Simulation summary

| crystal | symmetry | method | result |
|---|---|---|---|
| tetragonal MgMn(SeO4)2 | I-4m2, tetragonal | r²SCAN+U | gap slope with pressure -48.6 meV/GPa; computed gap slope with log volume 4.23 eV; computed least direct gap slope with log volume 4.32 eV; log moment slope with log volume 0.05; hydrostatic bulk modulus 87.0 GPa |
| K2TaNbO6 | P4mm | r2SCAN | gap slope with pressure 8.2 meV/GPa; computed gap slope with log volume -1.23 eV; computed least direct gap slope with log volume -1.41 eV; hydrostatic bulk modulus 150 GPa |
| trigonal YAlWO6 | P-31c, trigonal | r2SCAN | gap slope with pressure 9.4 meV/GPa; computed gap slope with log volume -1.56 eV; computed least direct gap slope with log volume -1.68 eV; hydrostatic bulk modulus 166 GPa |
| SnAs2Te4 | R-3m | r²SCAN+rVV10 | gap slope with pressure -146 meV/GPa; computed gap slope with log volume 4.76 eV; computed least direct gap slope with log volume 4.42 eV; hydrostatic bulk modulus 32.5 GPa |
| monoclinic Ca2InMoO6 | P21/c, monoclinic | r²SCAN+U | gap slope with pressure -4.5 meV/GPa; computed gap slope with log volume 0.72 eV; computed least direct gap slope with log volume 0.75 eV; log moment slope with log volume 0.27; hydrostatic bulk modulus 160 GPa |
| monoclinic Cu2Ti3O8 | C2/m, monoclinic | r2SCAN | gap slope with pressure -24.1 meV/GPa; computed gap slope with log volume 3.13 eV; computed least direct gap slope with log volume 2.56 eV; log moment slope with log volume 0.03; hydrostatic bulk modulus 130 GPa |
| orthorhombic RhF4 (rhodium(IV) fluoride) | Fdd2, orthorhombic | r2SCAN | gap slope with pressure -20.6 meV/GPa; computed gap slope with log volume 0.65 eV; computed least direct gap slope with log volume 0.18 eV; log moment slope with log volume 0.03; hydrostatic bulk modulus 31.6 GPa |
| La2CuInSe5 | Cmc21 | r2SCAN | gap slope with pressure 24.6 meV/GPa; computed gap slope with log volume -1.72 eV; computed least direct gap slope with log volume -1.72 eV; hydrostatic bulk modulus 69.9 GPa |
| rhombohedral CsGeBr3 | R3m | r²SCAN+rVV10 | gap slope with pressure -487 meV/GPa; computed gap slope with log volume 6.92 eV; computed least direct gap slope with log volume 6.92 eV; hydrostatic bulk modulus 14.2 GPa |
| orthorhombic AlSbO3 | P212121, orthorhombic | r²SCAN+rVV10 | gap slope with pressure -19.3 meV/GPa; computed gap slope with log volume 0.57 eV; computed least direct gap slope with log volume 1.04 eV; hydrostatic bulk modulus 29.7 GPa |
| orthorhombic GdTiO3 | Pnma, orthorhombic | r²SCAN+U | gap slope with pressure -11.3 meV/GPa; computed gap slope with log volume 2.11 eV; computed least direct gap slope with log volume 1.86 eV; log moment slope with log volume 0.08; hydrostatic bulk modulus 188 GPa |
| monoclinic C12H12O4 | C2/m, monoclinic | r²SCAN+rVV10 | gap slope with pressure -18.4 meV/GPa; computed gap slope with log volume 0.25 eV; computed least direct gap slope with log volume 0.29 eV; hydrostatic bulk modulus 13.3 GPa |